{"formula": "V2RuGa", "sg": "No. 71", "xc": "r2SCAN", "remark": "The state that began with all its spins parallel has lost its moments, and lies 5.6 meV per spin above this order in r2SCAN, which is far less than parallel spins do in the model. So its spins don't follow the model, and none of these values can be relied on", "Curie-Weiss temperature θ_CW [K]": -364}
{"formula": "Sc10Ga3Ge3", "sg": "No. 189", "xc": "r2SCAN", "Curie-Weiss temperature θ_CW [K]": 33}
{"formula": "TaVCo", "sg": "No. 74", "xc": "r2SCAN", "Curie-Weiss temperature θ_CW [K]": 70}
{"formula": "V2Ru5Ir", "sg": "No. 38", "xc": "r2SCAN", "Curie-Weiss temperature θ_CW [K]": 227}
{"formula": "Mn3Fe3Te2O16", "sg": "P1", "xc": "r2SCAN", "Curie-Weiss temperature θ_CW [K]": -258}
{"formula": "V6PtSb", "sg": "No. 200", "xc": "r2SCAN", "Curie-Weiss temperature θ_CW [K]": 1.4}
{"formula": "Zn3Mn9O16", "sg": "No. 115", "xc": "r2SCAN", "Curie-Weiss temperature θ_CW [K]": -318}
{"formula": "ZnMnIrO6", "sg": "No. 163", "xc": "r2SCAN", "Curie-Weiss temperature θ_CW [K]": -309}
{"formula": "Mn2WGe", "sg": "No. 47", "xc": "r2SCAN", "remark": "The state that began with all its spins parallel lies 26 meV per spin above this order in r2SCAN, which is far more than in the model. So its spins don't follow the model, and none of these values can be relied on", "Curie-Weiss temperature θ_CW [K]": 1440}
{"formula": "ScVRu", "sg": "No. 63", "xc": "r2SCAN", "Curie-Weiss temperature θ_CW [K]": 76}
{"formula": "Ba4CeMn3O12", "sg": "R-3m", "xc": "r2SCAN", "Curie-Weiss temperature θ_CW [K]": -188}
{"formula": "ScZr3Co2", "sg": "No. 26", "xc": "r2SCAN", "Curie-Weiss temperature θ_CW [K]": 47, "spin-wave bandwidth [meV]": 435, "speed of the fastest magnons [km/s]": 83, "slowest magnon speed [km/s]": 42}